Crystal	Space group	Functional	Result	measured
CrRbI$_{3}$	C2/c, monoclinic	r2SCAN+rVV10	density 4.55 g/cm³; energy above competing phases 6 meV/atom; cohesive energy 2.82 eV/atom	-
BiCdPt	F$\bar{4}$3m, cubic	r2SCAN	density 12.16 g/cm³; energy above competing phases 11 meV/atom; cohesive energy 3.32 eV/atom; states at Fermi level 0.33 per eV per atom	-
vacancy-ordered double perovskite cesium tellurium chloride	-	r2SCAN+rVV10	density 3.60 g/cm³; energy above competing phases -107 meV/atom; cohesive energy 2.94 eV/atom	density = 3.501 g/cm³ (K2PtCl6 type, 298 K, pycnometry in toluene)
BeZnTe$_{2}$	P$\bar{4}$m2, tetragonal	r2SCAN+rVV10	density 5.43 g/cm³; energy above competing phases 18 meV/atom; cohesive energy 3.12 eV/atom	-
AcTh2	I4/mmm	PBEsol	density 11.45 g/cm³; states at Fermi level 1.62 per eV per atom	-
double perovskite TaScSr$_{2}$O$_{6}$	P2$_{1}$/c, monoclinic	r2SCAN	density 6.30 g/cm³; energy above competing phases -76 meV/atom; cohesive energy 6.76 eV/atom	-
Ga$_{2}$Sr$_{3}$As$_{4}$	C2/c, monoclinic	r2SCAN	density 4.78 g/cm³; energy above competing phases -6 meV/atom; cohesive energy 3.56 eV/atom	density = 4.847 g/cm³ (single crystal, 200 K, calculated from X-ray cell)
Cu$_{2}$YLiP$_{2}$	P$\bar{3}$m1, trigonal	r2SCAN	density 5.28 g/cm³; energy above competing phases -33 meV/atom; states at Fermi level 0.05 per eV per atom	-